First-principles data

| Crystal | Functional | Remark | Result |
|---|---|---|---|
| orthorhombic perovskite-structured LaScO3(010) covered by NiAl(110) | r2SCAN+rVV10 with HSE06 band edges | - | electron barrier 2.29 eV |
| amorphous Ti0.9Sm0.1O1.95 on top of Si | r2SCAN with hybrid band edges | a learned potential made the glass; this method failed its lab check; 4f levels left out | electron barrier 0.312 eV |
| amorphous Nb0.7Ta0.3O2.5 on monolayer WS2 | r2SCAN with hybrid band edges | a learned potential made the glass; this method failed its lab check | electron barrier -0.072 eV |
| Pm-3m LiTl(100) on R-3 CrGeTe3(0001) | r2SCAN+rVV10 with HSE06 band edges | this method failed a lab check: a barrier's change between two metals on one substrate | electron barrier 0.28 eV; hole barrier 0.28 eV |
| NbN(100)/monolayer BiOBr | r2SCAN+rVV10 with HSE06 band edges | this method failed a lab check: a barrier's change between two contacts, against spectra | electron barrier -0.842 eV |
| MoC(10-10)/PbS(100) | r2SCAN+rVV10 with HSE06 band edges | this method failed a lab check: a barrier's change between two metals on one substrate | electron barrier 0.14 eV |
| AgMg(110) on LiAlO2(100) (γ-LiAlO2 structure) | r2SCAN+rVV10 with HSE06 band edges | - | electron barrier 2.20 eV |
| PtAl(110)/BiSe2(100) | r2SCAN+rVV10 with HSE06 band edges | this method failed a lab check: a barrier's change between two metals on one substrate | electron barrier -0.06 eV; hole barrier 0.76 eV |